With ωB97M-V//r2SCAN+rVV10, we obtain for MoOCl4 adsorbed on methylated amorphous SiO2 (a model of SiOCH), with 2.8 Si-CH3 and 1.4 OH per nm² (1.45 nm² cell) (remark: not checked against measurements; one patch of a glass that a learned potential made; the slab may have a lower form) a molecular adsorption energy (negative if bound) of -0.86 eV.